Compound; Space group; Case; Functional; Remark; Result
gas-phase reaction Al(CH3CH(CH3)O)(CH3)2 + Si(NH2)(OSiH3)3 → Al(NHSi(OSiH3)3)(CH3CH(CH3)O)(CH3) + CH4; -; "second reactant: a molecular model of an amino group on oxide; surface modeled: silicon oxynitride"; ωB97M-V//ωB97X-D3(BJ); -; "κ_Eckart (highest TS, 100 °C) 1; κ_Eckart (highest TS, 200 °C) 1; κ_Eckart (highest TS, 300 °C) 1; κ_Eckart (highest TS, 400 °C) 1"
beta-Ga₂O₃; C2/m, #12; complex of an O interstitial and an O interstitial, charge -2, Ci symmetry, atom: one of the defect's two O, with 1 O and 2 Ga as neighbours; r²SCAN; -; "on-site IFC along the stiffest principal axis (rest of the lattice fixed) 38.5 eV/Å²; intermediate principal value of the onsite force-constant tensor Φii (all other atoms clamped) 22.5 eV/Å²; on-site IFC (softest axis, other atoms fixed) 4.44 eV/Å²"
bare CoSi2(111), ending in a Si-Co-Si trilayer; -; Br atom (bonded to Si and Co of the surface) of adsorbed atomic Br, coverage 0.91 per nm²; r2SCAN on r2SCAN+rVV10 geometries; -; "ground-state partial charge on Br from Bader analysis -0.53 e; Bader charge of Br with the core hole (hole charge included) -0.02 e; adsorbate Bader electron gain in the core-hole state (overstates charge transfer) 0.49"
gaseous CFClI; -; name: chlorofluoroiodomethyl radical; CCSD(T)//ωB97X-D3(BJ); not checked against measurements; "vertical ionisation energy (VIE) 8.56 eV; electron affinity at the fixed neutral geometry 0.93 eV; AEA 2.33 eV; VDE (anion) 3.32 eV"
alpha-Si₃N₄; -; interstitial Ti; HSE; "a lower state may be missing; this method missed its lab check on levels"; FWHM at room temperature of the luminescence from hole capture by a centre of charge +1 0.57 eV
aminated monoclinic HfO2(001), with 3.8 bridging NH2 and 3.8 bridging OH per nm²; -; reaction N-H* + HfCl4 → N-HfCl3* + HCl (first ligand exchange), surface cell area 1.06 nm²; ωB97M-V//r2SCAN+rVV10; "not checked against measurements; other bonds change too"; "reaction energy after desorption of the gaseous product, relative to the separated reactants -0.41 eV; reaction energy ΔE, separated reactants → adsorbed products (before desorption) -0.80 eV; desorption energy of the gaseous product 0.39 eV"
rutile SnO₂; P4₂/mnm, #136; complex of an O vacancy and a Sn vacancy, charge -2, atom: Sn with 6 O at 1.94 to 2.16 Å, 3.0 Å from the defect; r2SCAN ΔSCF; such values missed their lab check, which had only other elements; "Sn 3d XPS chemical shift relative to the defect-free host -1.48 eV; initial-state contribution to the Sn 3d core-level shift relative to the perfect crystal -1.48 eV; core-hole screening component of the tin 3d XPS chemical shift vs. the defect-free crystal 0.00 eV"
aqueous-phase [Mn(NH₃)₃(H₂O)₃]2+; -; total spin 5/2 in an octahedral environment; B3LYP-D4/C-PCM with 12 explicit outer waters; -; "avg. d(Mn–NH3) 2.261 Å; mean Mn–O(water) bond distance 2.271 Å; no. of H-bonds donated to outer H₂O 8; H-bond count with outer waters (solute as acceptor) 2"
clean Si(111)-2×2 with adatoms; -; "reaction GeH4(g) → GeH3* + H* (dissociative adsorption; GeH3 goes to the Si adatom and H to the Si rest atom) at an adatom and the nearest rest atom (bare Si and bare Si), 1.54 nm² cell"; RPBE//r2SCAN+rVV10; r2SCAN+rVV10 missed its lab check on barriers; "activation energy from the adsorbed state 0.71 eV; ETS relative to separated reactants 0.85 eV; reverse barrier 2.38 eV; energetic span of the reaction path (largest rise from any state to a later one) 0.85 eV"
Ru(acac)2(CO)2 adsorbed on Ru(0001); -; acac: acetylacetonate; detailed balance with unit sticking on rev-vdW-DF2; this method missed its lab check on binding energies; "log10 of the thermal desorption rate constant k_des in s⁻¹ at 200 °C -10.0; log10 of the thermal desorption rate constant k_des in s⁻¹ at 300 °C -4.5; log10 of the thermal desorption rate constant k_des in s⁻¹ at 400 °C -0.7"
Hf₂In₅; P4/mbm, #127; cell and coordinates from the r²SCAN meta-GGA; GGA-PBEsol; -; "ballistic conductance per unit area across the (001) plane 0.558 ×10¹⁵ S/m²; ballistic conductance per unit area across the (100) plane 0.212 ×10¹⁵ S/m²; ballistic conductance per unit area across the (110) plane 0.203 ×10¹⁵ S/m²; ballistic conductance per unit area across the (101) plane 0.539 ×10¹⁵ S/m²; ballistic conductance per unit area across the (111) plane 0.521 ×10¹⁵ S/m²"
amorphous Ta2O5 with 4.7 OH per nm²; -; "reaction O-H* + Ru(EtCp)2 → O-Ru(EtCp)* + EtCpH (Ru(EtCp)2 = bis(ethylcyclopentadienyl)ruthenium) at a full inhibitor layer of acetylacetone (enol) (bound by Hacac + OH* → C5H7O2* + H2O; 3.1 per nm²), less one molecule per cell,, 1.27 nm² cell, gas at 10 Pa"; transition-state theory on HSE06-D3(BJ)//r2SCAN+rVV10; "not checked against measurements; a lower path may exist; one patch of a glass that a learned potential made; the slab has a lower form; with estimated vibrations"; "Arrhenius Ea of the reaction from the adsorbed state at 250 °C 2.58 eV; log10 of the forward rate constant from the adsorbed state (s⁻¹) at 250 °C -12.8; log10 of the reverse rate constant in s⁻¹ at 250 °C 2.0; log10 of the probability of reaction per gas-surface collision at 250 °C -20.5"
the gas-phase dissociative ionization e⁻ + Ni(CO)2(PH3) → Ni(CO)2 + PH3⁺ + 2 e⁻; -; -; B2GP-PLYP-D3(BJ)//ωB97X-D3(BJ); not checked against measurements; thermochemical onset at 0 K 11.15 eV
hydroxylated α-Al2O3(0001), with 15.3 bridging OH per nm²; -; "Zn atom (in C2H5Zn; bonded to C, and to 3 O of the surface) of the adsorbed product of the step O-H* + ZnEt2 → O-ZnEt* + C2H6, coverage 0.73 per nm²"; HSE06 ΔSCF on r2SCAN+rVV10 geometries; "not checked against measurements; the product may have lower forms"; core-level Zn 2p3/2 binding-energy shift (relative to Zn bonded to 2 C in gaseous ZnEt2) -2.76 eV
adsorbed C₂H₂ on Mo(321); -; -; optB88-vdW//rev-vdW-DF2; the same calculation in rev-vdW-DF2 missed its lab check; "adsorption energy E_ads (negative = bound) -3.67 eV; E_form using CH₄ gas and H₂ gas as references 0.76 eV"
surface reaction Al(N(CH₃)₂)Br₂(ads) → AlBr₂(ads) + N(CH₃)₂(ads) on Al₃Sc(111), Al/Sc-terminated; -; -; rev-vdW-DF2; this method missed its lab check; "forward barrier Ea,fwd, referenced to the adsorbed reactant 0.78 eV; TS energy vs. gas-phase reactant -1.29 eV"